First-principles data

hydroxylated (101) surface of α-cristobalite SiO$_{2}$, 4.9 OH nm⁻², all single silanols, reaction O-AlMe2* + N2H4 → O-AlMe(NHNH2)* + CH4 (co-reactant's ligand exchange; following O-H* + AlMe3 → O-AlMe2* + CH4; the grafted Al is bonded to one O and one OH of the surface), in-plane supercell area 1.63 nm²
functional: rev-vdW-DF2//r²SCAN+rVV10
remark: r2SCAN+rVV10 missed its lab check on barriers
energy barrier measured from the adsorbed state: 0.80 eV
ΔE‡ measured from the infinitely separated reactants: -0.27 eV
E$_{a}$,rev (from adsorbed products): 0.45 eV